## a shorted capacitor of polar (Pca21) Hf0.5Zr0.5O2 (001) between Ti-ended TiN(111) electrodes, 8 cation planes thick, ordered alloy, rock-salt TiN strained to fit the film, single domain, polarization counted from cubic fluorite, with Ge in place of all the outermost cations at its top interface, polarized away from the top interface
r2SCAN+rVV10 results
remark: the same calculation in HSE06 missed its lab check; an interface reacted; the film became distorted at an interface
Schottky barrier for electrons Φ_Bn (P away from the contact): 2.36 eV
n-type Schottky barrier with polarisation pointing towards the interface: 0.49 eV
hole Schottky barrier height with polarization pointing away from the interface: 2.28 eV
depth of the valence-band maximum below the electrode Fermi level (P toward the interface): 4.15 eV

## amorphous In-Ga-Zn oxide (In:Ga:Zn = 2:1:2), O atom (of a hydroxyl; neighbours Zn at 1.95 Å (which has 4 O), Zn at 1.99 Å (4 O), Zn at 2.10 Å (4 O); H at 1.023 and 2.28 Å; 1.02 Å from the defect) at two interstitial H from a split H2 (charge 0; as one H on metal and a hydroxyl; the metals nearest to either H are In at 1.9 Å, Zn at 2.4 Å, Zn at 2.4 Å, Zn at 2.5 Å and Zn at 2.5 Å)
r²SCAN results
remark: such values missed their lab check; a learned potential made the glass
C_Q(¹⁷O): -2.67 MHz
quadrupolar asymmetry: 0.69

## α-alumina [R-3c], defect pair of carbon at the oxygen position and yttrium at the aluminum position, charge -1, spin 1/2, about C1 symmetry, nucleus: Al with 5 O at 1.85 to 2.04 Å and 1 C at 1.91 Å, 1.91 Å from the atom with the most spin
r2SCAN on HSE06 geometries results
²⁷Al quadrupolar coupling constant: -14.3 MHz
net spin within the atom's Voronoi cell: 0.008 electrons

## Sn replacing Cu at the (112)[1-10] STGB in θ-CuAl2, solute coverage of one atom per 0.83 nm²
GGA-PBEsol results
remark: not checked against measurements
solute segregation energy to the energetically preferred site from a substitutional site in bulk CuAl2 (negative if bound): -0.36 eV

## zirconium diboride [P6/mmm], interstitial fluorine atom, most favorable position, F surrounded by 3 Zr and 8 B atoms, with respect to F in gaseous F2
r2SCAN+rVV10 on rescaled r2SCAN geometries results
remark: not checked against measurements
dissolution energy neglecting zero-point vibrations: 2.56 eV
dissolution energy with r2SCAN zero-point correction: 2.62 eV

## ordered Ga0.5Al0.5Sb [P-4m2], palladium at the gallium position, alloy with ordered site occupancies
r2SCAN+rVV10 results
QTAIM charge of the Pd atom with the defect in the 0 charge state: -0.42 e
QTAIM charge of the Pd atom with the defect in the -2 charge state: -0.49 e

## iridium [Fm-3m], decohesion at a (111) layer of platinum atoms substituting for iridium, 1 Pt per 4 primitive in-plane unit cells (planar density 3.91 × 10¹⁴ cm⁻²), electrically neutral cell, fracture plane between layers initially 2.22 Å apart
r²SCAN results
normal traction T_n at rigid opening δ = 0.25 Å: 34.7 GPa
normal traction T_n at rigid opening δ = 0.45 Å: 39.3 GPa
normal traction T_n at rigid opening δ = 0.65 Å: 35.8 GPa
normal traction T_n at rigid opening δ = 0.9 Å: 27.9 GPa
normal traction T_n at rigid opening δ = 1.4 Å: 13.9 GPa
normal traction T_n at rigid opening δ = 2.2 Å: 4.04 GPa

## amorphous Ga-Zn oxide (Ga:Zn = 2:1), O atom (bonded to 3 Ga at 1.86 to 1.90 Å), defect-free, quenched sample 4
HSE06 on r2SCAN geometries results
remark: such values missed their lab check; a learned potential made the glass
C_Q(¹⁷O): 6.09 MHz

## diamond cubic silicon [Fd-3m], defect pair of a lattice vacancy and an interstitial lithium atom, charge +1, spin 1, about C3v symmetry, nucleus: Si with 4 Si at 2.36 Å, 5.82 Å from the atom with the most spin, mean of 3 alike
r2SCAN on HSE06 geometries results
net spin within the atom's Voronoi cell: 0.013 electrons

## monoclinic zirconia [P2_1/c], defect pair of hafnium at the zirconium position and interstitial oxygen, charge +1, spin 1/2, about C1 symmetry, nucleus: Zr with 7 O at 2.07 to 2.27 Å, 3.23 Å from the atom with the most spin
PBEsol on HSE06 geometries results
remark: this charge is never the stable one
quadrupolar coupling constant of ⁹¹Zr: -14.6 MHz
net spin within the atom's Voronoi cell: 0.001 electrons

## α-Ga2O3 (R-3c) with Ti at 3.12% of the Ga positions and a dopant density of 1.3 × 10²¹ /cm³, q = 0 dopants in a periodic supercell, undoped-host r2SCAN lattice parameters, 1 site symmetry, scalar-relativistic
TASK on r2SCAN geometries results
remark: not checked against measurements; another form is close in energy, and other methods may prefer it
scattering potential of the dopant for conduction electrons (product of cell volume and r.m.s. matrix element, wave vector change 0.70 Å⁻¹, 1.31 eV from the band edge): 49 eV Å³

## zinc-blende cadmium telluride, ruthenium at the cadmium position, total magnetization (μB): 4 for q = 0, 3 for q = -1
r²SCAN results
remark: this method missed its lab check
acceptor ionization energy (0/1-): 0.91 eV
trap depth E_c − E_t (0/1-): 0.26 eV